non-crystalline SiO2 with 4.1 surface OH groups per square nanometer, reaction W(CO)6 → W(CO)5* + CO, cell footprint 1.45 nm², gas pressure set to 10 Pa; transition-state theory on ωB97M-V//r²SCAN+rVV10 (remark: r2SCAN+rVV10 missed its lab check on sticking probabilities; one patch of a glass that a learned potential made; the slab has a lower form); log10 of the site-normalised net rate (s⁻¹) at 150 °C, parallel reactions not considered: -6.3; log10 of the site-normalised net rate (s⁻¹) at 250 °C, parallel reactions not considered: -5.2; log10 of the site-normalised net rate (s⁻¹) at 350 °C, parallel reactions not considered: -4.4; log10 of the site-normalised net rate (s⁻¹) at 450 °C, parallel reactions not considered: -3.9
a-Si3N4 with 4.3 NH2/nm² and 4.3 NH/nm², reaction C2H2N3* + H2 → triazole + H* at a full inhibitor layer of 1,2,4-triazole (bound by triazole + NH2* → C2H2N3* + NH3; 3.4 per nm²), cell footprint 1.16 nm², gas pressure set to 10 Pa; transition-state theory on ωB97M-V//r²SCAN+rVV10 (remark: r2SCAN+rVV10 missed its lab check on layers' densities and losses; its edge-sharing tetrahedra may be unusually reactive; one patch of a glass that a learned potential made; the loss may only thin the layer; the slab has a lower form); log10 of the site-normalised net rate (s⁻¹) at 150 °C, parallel reactions not considered: -33.4; log10 of the site-normalised net rate (s⁻¹) at 250 °C, parallel reactions not considered: -26.1; log10 of the site-normalised net rate (s⁻¹) at 350 °C, parallel reactions not considered: -21.2; log10 of the site-normalised net rate (s⁻¹) at 450 °C, parallel reactions not considered: -17.7
W(110) (clean surface), reaction [C2H3O2]* + MoCl5 → Cl* + [C2H3O2]MoCl4* at a full inhibitor layer of acetic acid (bound by AcOH → C2H3O2* + ½ H2; 7.4 per nm²), less one molecule per cell,, cell footprint 1.48 nm², gas pressure set to 10 Pa; transition-state theory on optB88-vdW//r²SCAN+rVV10 (remark: not checked against measurements; an upper limit; each molecule is taken to wait as the bound ion; from a constrained structure, not a true saddle; the adsorbed precursor is ionized, so this holds only at about one per cell; the final products' energy is unknown; the true top may be higher; with estimated vibrations); log10 of the site-normalised net rate (s⁻¹) at 250 °C, parallel reactions not considered: -18.8; log10 of the site-normalised net rate (s⁻¹) at 400 °C, parallel reactions not considered: -12.3; log10 of the site-normalised net rate (s⁻¹) at 550 °C, parallel reactions not considered: -10.0
Ru(0001) (clean surface), reaction Ru(tmm)(CO)3 → Ru(tmm)(CO)2* + CO* (Ru(tmm)(CO)3 = tricarbonyl(trimethylenemethane)ruthenium) at a full inhibitor layer of benzotriazole (bound by benzotriazole → C6H5N3*; 1.9 per nm²), less one molecule per cell,, cell footprint 1.57 nm², gas pressure set to 10 Pa; transition-state theory on rev-vdW-DF2//r²SCAN+rVV10 (remark: not checked against measurements; the product can fall back, so it assumes a further step that takes 1 s; with estimated vibrations); log10 of the site-normalised net rate (s⁻¹) at 150 °C, parallel reactions not considered: 3.1; log10 of the site-normalised net rate (s⁻¹) at 250 °C, parallel reactions not considered: 2.5; log10 of the site-normalised net rate (s⁻¹) at 350 °C, parallel reactions not considered: 2.1
amorphous HfO2 with 6.7 OH per nm², reaction Hf(NMe2)4 → HfC8H24N4(H)* (in which the surface's O-H bond parts, with what it took from the surface in brackets; Hf(NMe2)4 = tetrakis(dimethylamido)hafnium) at a full inhibitor layer of acetylacetone (enol) (bound by Hacac + OH* → C5H7O2* + H2O; 3.3 per nm²), 1.19 nm² cell, gas at 10 Pa; transition-state theory on optB88-vdW//r²SCAN+rVV10 (remark: not checked against measurements; one patch of a glass that a learned potential made; the product can fall back, so it assumes a further step that takes 1 s; with estimated vibrations); log10 of the site-normalised net rate (s⁻¹) at 150 °C, parallel reactions not considered: -14.4; log10 of the site-normalised net rate (s⁻¹) at 250 °C, parallel reactions not considered: -15.6; log10 of the site-normalised net rate (s⁻¹) at 350 °C, parallel reactions not considered: -16.5